DFT results

formula; case; functional; remark; core-level Al 2p3/2 binding-energy shift (relative to Al bonded to 3 Cl in gaseous AlCl3) [eV]; initial-state part of the Al 2p3/2 shift (relative to Al bonded to 3 Cl in gaseous AlCl3) [eV]; final-state (screening) part of the Al 2p3/2 shift (relative to Al bonded to 3 Cl in gaseous AlCl3) [eV]
bare Ge(100) p(2×2) surface with tilted dimers; Al atom (bonded to 3 Cl, and to Ge of the surface) of intact adsorbed AlCl3, surface concentration Γ = 0.78 nm⁻²; r2SCAN ΔSCF on r2SCAN+rVV10 geometries; not checked against measurements; -3.53; -1.10; -2.43